r2SCAN+rVV10 gives the neutral point defect V_Te in tetragonal K5LaBi4Te10 (I41/a, tetragonal) a ΔM_tot per vacancy of 0.00 Bohr magnetons. r2SCAN meta-GGA predicts that hexagonal thorium diboride (ThB2) (P6/mmm, hexagonal) has a formation energy of -0.5 eV atom⁻¹. DFT (PBEsol) gives cubic ScZr6TaN8 (Fm-3m, cubic) a bulk elastic modulus of 273 GPa. r2SCAN+rVV10 gives a (11-20) slab of rhombohedral thulium formate (Tm(HCO2)3) (R3m, rhombohedral) (remark: 4f levels left out) a χ (semilocal DFT) of 2.05 eV and a semilocal ionization energy of 6.48 eV. r2SCAN+rVV10 predicts that monoclinic Na3Pr2YO6 (C2/c, monoclinic) (remark: 4f levels left out) has a calculated energy band gap of 4.5 eV. r2SCAN+rVV10 predicts that monoclinic Tl3ScIn2Se6 (C2/m, monoclinic) has a bulk elastic modulus of 49 GPa. HSE06 hybrid DFT predicts that hexagonal Ca3Te2Se (P63/mmc, hexagonal) has a calculated Eg^dir of 3.45 eV and a calculated SOC-corrected band gap of 2.14 eV. HSE06 hybrid DFT gives monoclinic Cd3SiO4F2 (P21/m, monoclinic) a calculated energy band gap of 3.0 eV. HSE06 hybrid DFT gives UW9O30 (Pmma) a calculated energy band gap of 1.0 eV. r2SCAN+rVV10 gives tetragonal LiInTe (P4/nmm, tetragonal) a formation energy of -0.6 eV atom⁻¹. DD-r2SCANH with spin-orbit coupling gives rock-salt SrO (Fm-3m) a DD-r²SCANH direct–fundamental gap difference Eg,dir − Eg of 0.08 eV. r2SCAN meta-GGA predicts that monoclinic NaLi2NbSi4O12 (P2/c, monoclinic) has a mean atomic volume of 11 Å³ per atom.